| Crystal | Space group | System | Method | Remark | Result |
|---|---|---|---|---|---|
| Bi_B–V_N complex in free-standing monolayer h-BN | - | - | rev-vdW-DF2 | the conduction band edge is a weakly bound state; such values missed their lab check | transition level ε(+/0) measured down from the CBM 3.33 eV; transition level ε(0/−) measured down from the CBM 1.38 eV |
| self-trapped holes (a peroxide at charge +2) in amorphous In-Ga-Zn oxide (In:Ga:Zn = 2:3:1) | - | localized within a few Å of an O site at the valence band maximum, originally coordinated by Ga, Zn and In at 1.86, 1.88 and 2.06 Å, respectively | r2SCAN | a learned potential made the glass; not checked against measurements, and a related check on crystals missed; a single hole may be bound too weakly; one site in one model; a lower form of another sort isn't counted | transition level ε(2+/+) measured down from the CBM 1.42 eV; transition level ε(2+/+) measured from the VBM 0.12 eV |
| Cl on O's site in amorphous InGaZnO4 (cooled at 270 K/ps) | - | at an O site originally bonded to Ga at 1.82 Å, Ga at 1.84 Å, In at 2.31 Å | HSE06 | a learned potential made the glass; not checked against measurements; one site in one model; one of its charges may have a lower form; may include the glass's own relaxation; includes a lasting rearrangement of the glass | transition level ε(+/−) measured down from the CBM -0.30 eV |
| interstitial H in non-crystalline In-Sc oxide of metal ratio In:Sc = 5:1 | - | average over sites | HISS | a learned potential made the glass; not checked against measurements; some of its traps are shallow in r2SCAN, and may ionise in a larger cell | transition level ε(+/−) measured down from the CBM -0.50 eV; depth of the ε(+1/-1) transition level below the CBM, after any downhill hop at each charge -0.51 eV |
| diarsenic triselenide | #12 | Au on the As site, at the 4i position with 3 Se nearest neighbours at 2.47 Å on average | DD-RSH-CAM | a lower state may be missing; spin-orbit coupling matters here, and is left out; less sure for a partly filled d or f shell; a charge may not be stable; this method missed its lab check | transition level ε(2+/+) measured down from the CBM 0.78 eV; transition level ε(+/0) measured down from the CBM 0.70 eV |
| molybdenite (moly disulfide) | #194 | interstitial Si atom | HSE06 | a lower state may be missing; this method missed its lab check | transition level ε(2+/+) measured down from the CBM 0.54 eV; transition level ε(+/2−) measured down from the CBM 0.32 eV |
| oxygen vacancy in amorphous Ga–Zn–O (Ga:Zn = 1:2) | - | mean of 4 O sites, each with 2 Ga + 1 Zn nearest neighbours | HSE06 | a learned potential made the glass; not checked against measurements; the RPA puts such levels lower in energy | transition level ε(2+/0) measured down from the CBM -0.05 eV; depth of the ε(+2/0) transition level below the CBM, after any downhill hop at each charge -0.02 eV |
| one Cl atom replacing one O atom in amorphous In-Zn oxide (In:Zn atomic ratio 1:1) | - | O site, d(In–O) = 2.08, 2.12, 2.15 Å in the defect-free cell | DD-PBE0 | a learned potential made the glass; not checked against measurements; one site in one model; one of its charges may have a lower form; may include the glass's own relaxation; includes a lasting rearrangement of the glass | transition level ε(+/−) measured down from the CBM -0.41 eV |
| interstitial H in amorphous In-Si oxide (In:Si = 14:1) | - | mean over sites | r2SCAN | a learned potential made the glass; not checked against measurements; the RPA puts such levels lower in energy; some of its traps are shallow in r2SCAN, and may ionise in a larger cell | transition level ε(+/−) measured down from the CBM -1.37 eV; depth of the ε(+1/-1) transition level below the CBM, after any downhill hop at each charge -1.36 eV |
| one Cl atom replacing one O atom in amorphous Ga-Zn oxide (Ga:Zn atomic ratio 2:1) | - | average over sites | HISS | a learned potential made the glass; not checked against measurements; some of its traps are shallow in r2SCAN, and may ionise in a larger cell | transition level ε(+/−) measured down from the CBM 0.14 eV |
| an O vacancy in amorphous Sn-Zn oxide (Sn:Zn = 1:1) | - | mean over sites | HISS | a learned potential made the glass; not checked against measurements; some of its traps are shallow in r2SCAN, and may ionise in a larger cell | transition level ε(2+/0) measured down from the CBM 0.34 eV; depth of the ε(+2/0) transition level below the CBM, after any downhill hop at each charge 0.08 eV; ε(+2/0) referenced downward from E_CBM, both charge states constrained to one site 0.50 eV |
| B-Nb2O5 | C2/c | interstitial Na | HSE06 | a lower state may be missing; a less sure level; may be too deep; the host's gap is unsure; this method missed its lab check | transition level ε(+/0) measured down from the CBM 0.10 eV |
| monoclinic HfO2 | P21/c | Si on O's site, on the 4e site with 3 Hf + 1 O neighbours at a mean 2.19 Å | HSE06 | a charge may not be stable; the host's gap may be too narrow | transition level ε(3−/4−) measured down from the CBM 0.11 eV |
| O interstitial in amorphous In-Ga-Zn-O (In:Ga:Zn = 2:1:3) | - | at a site where it rests at charge 0 as a peroxide ion, with O bonded to Zn at 1.98 Å, Zn at 2.06 Å, Zn at 2.07 Å, and O bonded to Zn at 1.92 Å, In at 2.20 Å | HSE06 (relaxed in HSE06) | a learned potential made the glass; not checked against measurements, and a related check on crystals missed; one site in one model | transition level ε(0/−) measured down from the CBM 0.46 eV; transition level ε(−/2−) measured down from the CBM 1.21 eV; transition level ε(0/2−) measured from the VBM 1.46 eV; transition level ε(0/−) measured from the VBM 1.83 eV; transition level ε(−/2−) measured from the VBM 1.09 eV |
| F on O's site in amorphous In-Ga-Zn oxide (In:Ga:Zn = 5:1:6) | - | at an O site originally bonded to Ga at 1.84 Å, In at 2.06 Å, In at 2.16 Å | HSE06 | a learned potential made the glass; not checked against measurements; one site in one model; one of its charges may have a lower form; includes a lasting rearrangement of the glass | transition level ε(+/−) measured down from the CBM -0.93 eV |
| interstitial O in non-crystalline In-Ga oxide of metal ratio In:Ga = 2:1 | - | site whose relaxed q = 0 state is a peroxy group, bonds in Å: first O to Ga 1.92 and In 2.18, second O to In 2.15 and 2.26 | HISS | a learned potential made the glass; not checked against measurements, and a related check on crystals missed; a single hole may be bound too weakly; one site in one model | transition level ε(0/−) measured down from the CBM 0.71 eV; transition level ε(−/2−) measured down from the CBM 1.75 eV; transition level ε(0/−) measured from the VBM 2.66 eV; transition level ε(−/2−) measured from the VBM 1.62 eV |